Calculated properties

Compound	Symmetry	Functional	Remark	ΔEf [eV atom⁻¹]
Ta2NbWRu2	Cmmm, No. 65	r2SCAN+SOC	doubtful: it includes the strain energy of another functional's geometry	-0.31